{"formula": "amorphous SiO2 with 4.1 OH per nm²", "case": "N atom (in C4H12N, which has no bond to the surface; bonded to 2 H and 2 C; donating 2 H bonds to O) of reacted HNEt2 (turned into C4H12N (with H from the slab, with no bond to the surface)), coverage 0.69 per nm²", "xc": "r2SCAN ΔSCF on r2SCAN+rVV10 geometries", "remark": "not checked against measurements; one small patch, and a learned potential made the glass; the surface is metastable, as it has a lower form; other products may be lower", "core-level N 1s binding-energy shift (relative to N bonded to H and 2 C in gaseous HNEt2) [eV]": 2.70, "initial-state part of the N 1s shift (relative to N bonded to H and 2 C in gaseous HNEt2) [eV]": 3.55, "final-state (screening) part of the N 1s shift (relative to N bonded to H and 2 C in gaseous HNEt2) [eV]": -0.85}